Calculated properties

r²SCAN+rVV10 predicts that Bi2PbBa2 (Immm, no. 71) has a density of 7.77 g/cm³, an energy above competing phases of 2 meV/atom, a cohesive energy of 3.42 eV/atom and a states at Fermi level of 0.38 per eV per atom.